r²SCAN+rVV10 predicts that an isolated slab with 6 metal-atom layers built from bulk antipolar Pbca Hf<sub>0.5</sub>Zr<sub>0.5</sub>O<sub>2</sub> in the (100) orientation (Miller indices referred to a 10.0 × 5.2 × 5.1 Å cell, alternating Hf and Zr planes, 1×2 supercell, clean surfaces) (remark: not checked against measurements; the k-mesh can miss a band edge) has an ionisation energy (mean of both faces) of 7.40 eV, an electron affinity (mean of both faces) of 3.26 eV and a calculated band gap (counting any surface states) of 4.2 eV.

r²SCAN+rVV10 gives a free-standing HfO<sub>2</sub> slab (parent phase: monoclinic P21/c, orientation: (110), cation layers: 8) (HCl adsorbed on both faces, 3 per 38 Å² on each) (remark: not checked against measurements; some molecules are loosely bound and turn easily; sensitive to the arrangement of H; the k-mesh can miss a band edge) an ionisation energy (face with the higher vacuum level) of 7.95 eV, an ionisation energy (face with the lower vacuum level) of 7.91 eV, an electron affinity (face with the higher vacuum level) of 4.09 eV, an electron affinity (face with the lower vacuum level) of 4.06 eV and a calculated band gap (counting any surface states) of 3.9 eV.

one-shot HSE06 on r²SCAN+rVV10 orbitals and geometries predicts that a free-standing (111) slab of polar orthorhombic (Pca21) ZrO<sub>2</sub> with 3 cation layers (polar axis along c, clean surfaces) (remark: this method missed its lab check; the k-mesh can miss a band edge) has an ionisation energy (from the bulk band edge, polarization's positive face) of 7.67 eV and an ionisation energy (from the bulk band edge, polarization's negative face) of 8.44 eV.